First-principles data

## zinc-blende ZnS in F-43m, vacancy of S, net spin 1 μB at charge +1 and 0 μB at charge 0
HISS results
remark: one charge is never the lowest (negative U); one vibration describes it poorly; such barriers missed their lab check, and real ones can be far lower
classical capture barrier from the configuration-coordinate curves (electron capture at charge +1): 0.32 eV
Marcus capture barrier (electron capture at charge +1): 0.13 eV
Marcus capture barrier (hole capture at charge 0): 0.02 eV

## perovskite PbTiO3, (110) film at -2% biaxial strain, space group Pm, pseudocubic axes a ≤ b
r²SCAN+rVV10 results
remark: not checked against measurements
lattice constant a: 3.893 Å
lattice constant b: 4.044 Å
lattice constant c: 3.906 Å
volume per formula unit: 61.47 Å³
mean bond angle at the anions that join octahedra: 168.1 degrees
largest deviation of a cell angle from 90°: 1.8 degrees

## reaction hfac* → CF2C(O)CHC(CF3)O* + F* on Al/Cu-terminated η2-CuAl(001) (axes b < c < a), hfac: hexafluoroacetylacetonate
harmonic transition-state theory on optB88-vdW//rev-vdW-DF2 results
remark: the same calculation in rev-vdW-DF2 missed its lab check on barriers
log10 of the forward rate constant in s⁻¹ (200 °C): 12.7
log10 of the forward rate constant in s⁻¹ (300 °C): 12.7
log10 of the forward rate constant in s⁻¹ (400 °C): 12.7
log10 of the backward rate constant in s⁻¹ (300 °C, per site at unit coverages): -5.4

## HfO2 in Pca21, N on O's site, on the O site with 4 Hf neighbours at a mean 2.18 Å, net spin 1 μB at charge 0 and 0 μB at charge -1, in a metastable form at charge 0
HISS results
remark: from an extrapolated curve; such barriers missed their lab check, and real ones can be far lower
classical capture barrier from the configuration-coordinate curves (hole capture at charge -1): 0.19 eV

## FeAl (iron monoaluminide) in #221, sheared along [-1-11] on (112), cell otherwise free to relax
r²SCAN results
remark: a lower, probably false magnetic state was set aside; run without spin, though a magnetic state lies lower at the highest stress; past the first instability in r2SCAN
shortest Fe-Fe distance (among the unstrained crystal's neighbours, at the highest stress): 2.67 Å
longest Fe-Fe distance (among the unstrained crystal's neighbours, at the highest stress): 3.29 Å
shortest Al-Al distance (among the unstrained crystal's neighbours, at the highest stress): 2.67 Å
longest Al-Al distance (among the unstrained crystal's neighbours, at the highest stress): 3.29 Å
shortest Fe-Al distance (among the unstrained crystal's neighbours, at the highest stress): 2.44 Å
longest Fe-Al distance (among the unstrained crystal's neighbours, at the highest stress): 2.56 Å

## amorphous oxide with a metal composition of In:Ga:Zn = 1:4:1, In atom (neighbours O at 2.12, 2.13, 2.16 and 2.27 Å; H at 1.77 Å; nearest metal Ga at 3.17 Å; 1.77 Å from the defect) at an O vacancy holding two H (charge 0; as two H on metals; the missing O was bonded to 1 In, 1 Ga and 1 Zn; nearest metals Ga at 1.7 Å, Zn at 2.1 Å, In at 2.3 Å, Ga at 3.3 Å and Ga at 3.7 Å)
r²SCAN ΔSCF results
remark: not checked against measurements; a learned potential made the glass
core-level In 3d binding-energy shift (relative to its element's mean in the defect-free film): 0.03 eV

## clean Nb(110) surface after uptake of 13.0 O atoms/nm², periodic surface cell, 0.92 nm² in area
rev-vdW-DF2//r²SCAN+rVV10 results
remark: r2SCAN+rVV10 missed its lab check on level shifts
work function: 4.92 eV
change in work function from the unmodified surface: 0.20 eV

## hexagonal gallium mononitride, Ag incorporated on the Ga sublattice (Ag_Ga), charge +1, spin 3/2, about C3v symmetry, nucleus: Ga with 4 N at 1.94 to 1.95 Å, 3.23 Å from the atom with the most spin, mean of 3 alike
HSE06 results
quadrupole coupling eQVzz/h of ⁶⁹Ga: 10.6 MHz
field-gradient asymmetry η: 0.07
net spin on the atom (in its Voronoi cell): -0.001 electrons
net s spin on the atom (in its PAW sphere): -0.004 electrons
net p spin on the atom (in its PAW sphere): -0.004 electrons
net d spin on the atom (in its PAW sphere): 0.006 electrons

## sapphire (aluminium oxide), Fe interstitial defect (Fe_i), defect conc. 1E20/cm³, zero charge, 2 unpaired e⁻
r²SCAN + T-matrix and Boltzmann transport results
remark: this method missed its lab check; leaves out scattering by the defect's spin or reorientation
mean phonon-defect scattering rate from the force-constant change alone (2 THz): 4.5 ns⁻¹
mean phonon-defect scattering rate from the force-constant change alone (3 THz): 31 ns⁻¹
mean phonon-defect scattering rate from the force-constant change alone (4 THz): 140 ns⁻¹
mean phonon-defect scattering rate from the force-constant change alone (6 THz): 220 ns⁻¹
mean phonon-defect scattering rate from the force-constant change alone (8 THz): 180 ns⁻¹
mean phonon-defect scattering rate from the force-constant change alone (12 THz): 150 ns⁻¹

## dissociation step Si3H8(a) → SiH3SiH2(a) + SiH3(a) on the Si-terminated NbSi2(10-12) slab with extra Si preadsorbed at an areal density of 13.7 nm⁻², slab area 1.53 × 10⁻¹⁴ cm² per cell
rev-vdW-DF2 results
remark: not checked against measurements; the layer has a lower arrangement that the search missed
reaction energy (each species adsorbed separately): -1.04 eV

## InAlP2 in P-4m2, Na on In's site
HSE06 results
emission width at 300 K (electron capture at charge -1): 0.25 eV

## In-Zn-O in the amorphous phase (In:Zn at. ratio 1:2), Zn atom (neighbours O at 1.98, 1.99 and 2.01 Å; H at 1.76 Å; nearest metal Zn at 2.96 Å; 1.76 Å from the defect) at an O vacancy holding two H (charge +2; as one H on metal and a hydroxyl; the missing O was bonded to 1 In and 3 Zn; nearest metals Zn at 1.9 Å, Zn at 2.0 Å, In at 2.2 Å, Zn at 2.2 Å and Zn at 2.8 Å)
r²SCAN ΔSCF results
remark: not checked against measurements; a learned potential made the glass; without the cell's charged background, about 0.2 eV higher per unit of positive charge
core-level Zn 2p binding-energy shift (relative to its element's mean in the defect-free film): 0.56 eV